bare (100) face of Si with tilted dimers in p(2×2) periodicity, one impact of a neutral 25 eV H atom, normal incidence, impact line 1.79 Å from a top Si atom and 0.84 Å from another Si atom 1.4 Å below the top, slab at 0 K / r2SCAN molecular dynamics (remark: not checked against measurements; the pseudopotentials make the closest collision's repulsion too low; a longer run might end differently; one trajectory, not a mean) / number of the slab's bonds left broken between the atoms that remain, after relaxing: 0.00
amorphous In-Ga-Zn oxide (In:Ga:Zn = 5:1:3), O atom (bonded to 4 In; 2.79 Å from the defect) at an O vacancy holding two H (charge 0; as two H on metals; the missing O was bonded to 2 In and 2 Zn; nearest metals In at 2.1 Å, Zn at 2.3 Å, In at 2.4 Å, Zn at 2.6 Å and Zn at 3.7 Å) / r2SCAN (remark: not checked against measurements; a learned potential made the glass; with the core hole its sign may differ) / O 1s BE shift (initial state only) vs. mean O BE of the defect-free film: -0.22 eV / initial-state ΔBE(O 1s) vs. the same atom without the defect: -0.08 eV
aluminum nitride, platinum substitutional on aluminum, charge -1, spin 1, about Cs symmetry, nucleus: N with 4 Al at 1.90 to 1.91 Å, 3.05 Å from the atom with the most spin / r2SCAN on HSE06 geometries (remark: the sign means little, as η is near 1) / ¹⁴N quadrupole coupling constant e²qQ/h: -0.12 MHz
shorted MIM capacitor with a wurtzite Al0.67Sc0.33N(0001) dielectric and Pt(111) electrodes, 8 cation planes thick, ordered alloy with zigzag chains of the rarer cation, fcc Pt strained to fit the film, abrupt single-domain model, polarized from bottom to top, with one added H atom in the top electrode, one per 55 Å², neutral cell, planes counted from the interface that the polarization points away from / r2SCAN+rVV10 (remark: not checked against measurements) / defect-induced band shift in cation layer 1 with respect to the Fermi level: -0.01 eV / defect-induced band shift in cation layer 2 with respect to the Fermi level: -0.03 eV / defect-induced band shift in cation layer 3 with respect to the Fermi level: -0.05 eV / defect-induced band shift in cation layer 4 with respect to the Fermi level: -0.06 eV / defect-induced band shift in cation layer 5 with respect to the Fermi level: -0.07 eV / defect-induced band shift in cation layer 6 with respect to the Fermi level: -0.10 eV
zircon-type hafnium silicate, boron substitutional on silicon complexed with a boron substitutional on silicon, charge -1, spin 1/2, about C1 symmetry, nucleus: Hf with 8 O at 2.08 to 2.37 Å, 2.32 Å from the atom with the most spin / PBEsol on HSE06 geometries (remark: this charge is never the stable one; the isotropic part lacks core polarization) / ¹⁷⁷Hf Fermi contact hyperfine interaction: -10.2 MHz / ¹⁷⁷Hf anisotropic hyperfine parameter b (A∥ = a + 2b): -0.37 MHz
reaction Ti(CH3)2Cp2(g) + 2 SiH3CH3(g) → TiSi2(s) + 14/3 CH3CCH(g) + 14/3 H2(g) / ωB97M-V with measured sublimation enthalpies and rev-vdW-DF2's formation energy of the solid (remark: this method missed its lab check) / reaction enthalpy at 298 K: 7.43 eV
freestanding ZrO2 membrane with (-111) faces and 6 cation layers, derived from the monoclinic P21/c polymorph, unpassivated, 44 Å² cell containing 2 Sc_Zr and 1 oxygen vacancy, dopants in the second cation layer from the surface / r2SCAN on r2SCAN+rVV10 geometries (remark: the same calculation in r2SCAN+rVV10 missed its lab check; includes a move of the O vacancy to the surface) / ΔE_seg from the slab center, negative if favorable: -0.296 eV per Sc
Ta(NtBu)(NEt2)3 adsorbed on Ge(100)-(2×1), with one OH and one H on each dimer, and every OH on the same side of the row, coverage 0.39 per nm², reacted: TaC16H40N4 (with H from the surface, on O) / rev-vdW-DF2//r2SCAN+rVV10 (remark: not checked against measurements; other products may be lower) / adsorption energy of the reacted state relative to the gas-phase molecule (negative if exothermic): -1.63 eV
monoclinic hafnium oxide, nitrogen interstitial complexed with a niobium substitutional on hafnium, charge -1, spin 1/2, about C1 symmetry, nucleus: Hf with 7 O at 2.03 to 2.86 Å and 1 N at 2.18 Å, 3.53 Å from the atom with the most spin / HSE06 (remark: this charge is never the stable one) / Voronoi spin population of the atom: 0.008 electrons / net s-electron spin within the atom's projector augmented-wave sphere: 0.001 electrons / d-orbital spin population in the atom's PAW sphere: 0.007 electrons
HBr on a graphite(0001) slab, adsorbed without dissociation, 0.77/nm² / r2SCAN+rVV10 / Bader charge on the adsorbate (net, positive for electron loss): -0.02 e / adsorbate-induced work-function shift, Δφ: 0.28 eV
amorphous ternary In-Ta-O oxide, In:Ta = 5:1 by atom count / HSE06 (remark: a learned potential made the glass; not checked against measurements) / atomic contribution of In to the conduction-band edge state: 43 % / atomic contribution of Ta to the conduction-band edge state: 2 % / atomic contribution of O to the conduction-band edge state: 55 %
gas-phase reaction TaBr2I3 + HI → TaBrI4 + HBr / PBE0-D3(BJ)//ωB97X-D3(BJ) (remark: the same calculation in ωB97M-V missed its lab check on transition metals' reaction enthalpies) / enthalpy of reaction at 298 K: 11.7 kJ mol⁻¹